Computed values

monoclinic zirconium dioxide (space group P21/c, No. 14), Y incorporated on the Zr sublattice (YZr), charge 0, spin 1/2, about C1 symmetry, nucleus: O with 2 Zr at 2.17 to 2.19 Å and 1 Y at 2.37 Å, with the most spin by PBEsol on HSE06 geometries (remark: a lower, rearranged state exists) => isotropic ¹⁷O HFCC -16.8 MHz, ¹⁷O anisotropic hfi parameter (A∥ − a)/2 -70.6 MHz, nuclear quadrupole coupling constant of ¹⁷O -8.08 MHz, net unpaired spin inside the atomic Voronoi polyhedron 0.488 electrons